{"compound": "ordered WS1.75Te0.25", "space_group": "#6", "system": "I incorporated on the S sublattice (site 6 of 7), 1 in 28", "method": "r2SCAN+rVV10", "calculated maximum bandgap in the neighbourhood of the Fermi energy [eV]": 0.773, "calculated energy separation between the highest filled and lowest empty states [eV]": 0.000}
{"compound": "ordered Ge0.1875Si0.8125", "space_group": "#25", "method": "hybrid DFT (HSE06)", "calculated maximum bandgap in the neighbourhood of the Fermi energy [eV]": 1.007, "calculated energy separation between the highest filled and lowest empty states [eV]": 1.007}
{"compound": "MgCd6ZnSe8", "space_group": "#119", "method": "hybrid DFT (HSE06)", "calculated maximum bandgap in the neighbourhood of the Fermi energy [eV]": 1.781, "calculated energy separation between the highest filled and lowest empty states [eV]": 1.781}
{"compound": "In2Al3As3Sb2", "space_group": "#44", "system": "neutral Sb-on-Al antisite (site 3 of 3), 50-atom cell", "method": "DD-RSH-CAM", "calculated maximum bandgap in the neighbourhood of the Fermi energy [eV]": 0.716, "calculated energy separation between the highest filled and lowest empty states [eV]": 0.716}